Simulation summary

Within r2SCAN, Ba2MnTiO6 [R3m] is found to have a largest atomic moment of 2.46 μB, a magnetisation of 0.00 T and a lead of parallel spins over the best other order of -32 meV per magnetic atom.